DFT results

[GGA-PBE] SmLaMn10 (space group Immm): E_f = 0.18 eV/atom
[PBE+rVV10L] orthorhombic zirconium vanadium silicide ZrVSi2 (space group Pmc21) (remark: doubtful: it includes the strain energy of another functional's geometry): E_f = -0.58 eV/atom
[rev-vdW-DF2] rhombohedral SrGeS3 (space group R3m): E_f = -0.74 eV/atom
[DFT-LDA] SrAl2TiO6 (space group R32) (remark: doubtful: it includes the strain energy of another functional's geometry): E_f = -3.25 eV/atom